Calculated properties

We ran r²SCAN ΔSCF on r²SCAN+rVV10 geometries on a C atom (in a molecule with no bond to the surface; bonded to 2 H and 2 C; one of 2 alike) of intact adsorbed (1,3-cyclohexadiene)(methylcyclopentadienyl)iridium on α-cristobalite SiO2(101) with 4.9 single silanols per nm² (coverage 0.61 per nm²) (remark: not checked against measurements) and found that its core-level C 1s binding-energy shift (relative to C bonded to 2 H and 2 C in gaseous Ir(MeCp)(chd)) is 0.14 eV, its initial-state part of the C 1s shift (relative to C bonded to 2 H and 2 C in gaseous Ir(MeCp)(chd)) is 0.62 eV and its final-state (screening) part of the C 1s shift (relative to C bonded to 2 H and 2 C in gaseous Ir(MeCp)(chd)) is -0.48 eV.

We ran r²SCAN-D4//ωB97X-D3(BJ) on the gas-phase ion-pair formation e⁻ + MnCp(CO)2(NH3) → MnCp(CO)(NH3)⁻ (as loosely held pieces) + CO⁺ + e⁻ (remark: not checked against measurements; the double hybrid and the other functionals disagree) and found that its Eth (thermochemical, 0 K) is 15.52 eV.

We ran r2SCAN on an In atom (bonded to 7 O; 3.89 Å from the defect) at interstitial H (charge -1; as H on metal; nearest metals Ga at 1.6 Å, Ga at 2.9 Å, In at 2.9 Å, In at 3.0 Å and Ga at 3.2 Å) in amorphous In-Ga oxide (In:Ga = 3:1) (remark: such values missed their lab check, which had only other elements; a learned potential made the glass; usually not the lowest form at this charge) and found that its ¹¹⁵In NMR quadrupolar coupling parameter C_Q is -180 MHz and its asymmetry parameter η of the electric field gradient tensor is 0.34.

When Pb on Zn's site in MgZnO2 [Pmc21] (an ordered alloy) is calculated with DD-RSH-CAM, the shortest Pb–O bond length, q = +2 is 2.02 angstrom, the Pb displacement from the ideal lattice site, charge state +2 is 0.07 angstrom, the shortest Pb–O bond length, q = +1 is 2.15 angstrom, the Pb displacement from the ideal lattice site, charge state +1 is 0.02 angstrom, the shortest Pb–O bond length, q = 0 is 2.28 angstrom and the Pb displacement from the ideal lattice site, charge state 0 is 0.05 angstrom.

We ran r²SCAN+rVV10 on a 2-atom Sb cluster on TiN(111), with a full layer of F in the places of the next N (lowest form found, unreacted with the surface) (remark: this method missed its lab check; rests on an intact structure that is metastable against reacting with the surface; an idealized termination) and found that its energy gain per atom on clustering of isolated adatoms (positive if clustering is favorable) is 1.40 eV and its E_(N−1) + E1 − EN (adsorbed clusters and isolated adatom) is 2.80 eV.

We ran CCSD(T) with measured sublimation enthalpies on WF6(g) + 3 HCOOH(g) → W(s) + 3 CO2(g) + 6 HF(g) and found that its heat of reaction at 298 K (ΔH) is 1.35 eV.

We ran HSE06 on Cl on O's site next to Y on Al's site in alpha-Al2O3 [R-3c] (in its lowest form at each charge) (remark: not checked against measurements) and found that its relaxation volume for q = +2, EF at the VBM is 24.7 Å^3 and its relaxation volume for q = +2, EF at the CBM is 41.1 Å^3.

We ran r²SCAN + harmonic transition-state theory on a regular Hf-O bond near the interface of orthorhombic HfO2(100) on amorphous SiO2 (0.6 Å into the orthorhombic HfO2 from interface 1, total charge 0, reaction: Hf-O + H2O → Hf-OH + H-O) (remark: one path at one site in one model; a route with other bond changes is lower; only H's modes are counted, with one too many at the saddle; no tunnelling; not checked against measurements) and found that its forward H/D kinetic isotope effect at 125 °C is 1.1, its forward H/D kinetic isotope effect at 400 °C is 1.1, its kH/kD for the reverse reaction at 125 °C is 1.0 and its kH/kD for the reverse reaction at 400 °C is 1.0.

When a gain peak (mostly the antisymmetric C-H stretch of CH3 bonded to Al) in the infrared difference spectrum (after less before, reacting groups only, field normal to the surface, 20 cm-1 line width) of the step O-H* + AlMe3 → O-AlMe2* + CH4 on a-InGaZnO4 with 6.9 surface OH sites per nm² (1.2 nm² per periodic cell) is calculated with r²SCAN+rVV10 (remark: not checked against measurements; one small patch, and a learned potential made the glass; the product may have lower forms), the ΔIIR gained per cell (equal-height single line) is 21 km/mol.

We ran r²SCAN+rVV10 on a perovskite (SrZrO3)_8 cell with 1 O missing and Zn occupying 1 of the Zr positions (stress-free P1 cell, most stable ordering found, pseudocubic frame with a ≤ b ≤ c) (remark: not checked against measurements) and found that its lattice parameter a is 4.083 angstrom, its unit-cell dimension b is 4.087 angstrom, its lattice constant c is 4.093 angstrom, its formula-unit volume is 68.30 Å^3, its mean interoctahedral B–X–B bond angle is 156.4 deg and its maximum angular distortion of the unit cell from 90° is 0.3 deg.

We ran r2SCAN on Te-doped InN (P63mc, 6.25% of N sites substituted, 2.0×10²¹ cm⁻³) (periodically repeated neutral dopants, lattice constants fixed at the undoped r2SCAN values, no SOC) (remark: not checked against measurements) and found that its theoretical band gap Eg of the undoped host is 0.069 eV.

When Pt_i in CdTe (cadmium telluride) is calculated with DD-RSH-CAM (remark: a lower state may be missing; a further charge may be stable; this method missed its lab check), the most positive stable charge is 1 e and the lower end of the stable charge-state range is 0.00 e.

When an O atom (bonded to 3 In and 1 Zn at 2.02 to 2.18 Å) in amorphous indium gallium zinc oxide with an atomic ratio of In:Ga:Zn = 4:1:1 (no defects, quench #5) is calculated with r²SCAN with semicore states (remark: such values missed their lab check; a learned potential made the glass), the NQCC C_Q for ¹⁷O is -2.60 MHz.

We ran r²SCAN+rVV10 on a lone magnesium adatom on monolayer MoSe2 (remark: this method missed its lab check on metal adatoms) and found that its adatom adsorption energy E_ads (gas-phase atom as zero, negative if bound) is -0.425 eV.

When the aqueous cleavage of the Si-O bond of SiF3-OSiH3 (a cluster model of SiO2) by H2O2 (keeping its O-O bond) (3 further explicit waters, etchant at 1 mol/L, associative path) is calculated with r²SCAN-D4/SMD//B3LYP-D4 (remark: this method missed its lab check), the free energy of adduct intermediate IM3 with respect to the isolated reactants at 25 °C is 40.3 kJ/mol, the TS4 Gibbs energy ΔG referenced to the separate reactants at 25 °C (Si–O bond rupture) is 50.2 kJ/mol and the G(product complex) − G(separated reactants) at 25 °C is 29.4 kJ/mol.

When aqueous-phase oxidation by the ClO⁻ anion of the Ge–H bond in SiGe modeled as a GeH(SiH3)2–H cluster (microsolvated by 3 additional waters, 1 mol/L etchant, concerted oxidation) is calculated with ωB97M-V/C-PCM//B3LYP-D4 (remark: this method missed its lab check; the change with temperature is unreliable; B3LYP-D4 and ωB97M-V disagree, so the saddle may be misplaced; only the oxidant's O transfer was searched, and its Cl transfer may be much faster; ωB97M-V's barriers for Ge and SiGe are far above those from measured etch rates), the log10 of the Eyring rate constant per bond (s⁻¹) at 80 °C and 1 M etchant is -8.1.